Calculated properties

Calculations on the complex formed by an Y dopant on an Al site and a N vacancy defect in aluminum nitride (charge -1, spin 1, about Cs symmetry, nucleus: N with 4 Al at 1.91 to 1.95 Å and 1 Y at 2.89 Å, 2.89 Å from the atom with the most spin) with DD-PBE0 on HSE06 geometries (remark: the ground state is unsure) yield an isotropic hyperfine parameter A_iso of ¹⁴N of 10.5 MHz, a ¹⁴N anisotropic hyperfine constant b (A∥ = a + 2b) of 0.91 MHz, a CQ(¹⁴N) of 0.39 MHz and a site spin magnetisation (Voronoi-cell integration) of 0.057 electrons.